First-principles data

PbGa2Y3Ge (Cm, No. 8) by r2SCAN+SOC → calculated energy gap 0.0 eV
Ta4SnC2As (P-6m2) by HSE12s → calculated energy gap 0.0 eV
ScInSe2O8 (P-3m1) by HSE06 → calculated energy gap 4.0 eV
PtNiNb2 (P2/m, No. 10), (001) plane strained biaxially by +1.5% by WC → calculated energy gap 0.0 eV